First-principles data

Within HSEsol, the (001) surface of Al3V2 (space group P4132) (slab thickness = 11.6 Å) is found to have a calculated bandgap energy of 0.00 eV.